DFT results

Ca$_2$Te$_3$O$_8$ (space group #15) by r2SCAN meta-GGA => bulk modulus B 28 GPa
Cu$_2$HgGeTeS$_3$ (space group #8) by r2SCAN meta-GGA => stiffness coefficient c$_{44}$ 34.2 GPa, stiffness coefficient c$_{55}$ 35.9 GPa, stiffness coefficient c$_{66}$ 17.1 GPa, stiffness coefficient c$_{15}$ -1.3 GPa, stiffness coefficient c$_{25}$ -0.6 GPa, stiffness coefficient c$_{35}$ -0.2 GPa
scandium rhodium carbide (Sc$_3$RhC$_4$) (space group #71) by r2SCAN meta-GGA => electronic DOS at the Fermi energy 0.31 per eV per atom
LaAu2Sn2 (space group P4/nmm) by r2SCAN meta-GGA => free-carrier plasma energy without interband screening 4.42 eV, minimum principal-axis bare plasma energy ħω_p,min 3.43 eV, lowest plasmon frequency 11.76 eV, plasmonic quality factor −ε$_1$/ε$_2$ at 633 nm 0.09, solar absorptance at zero transmittance 41 %, luminous transmittance of a 10 nm thick film 22 %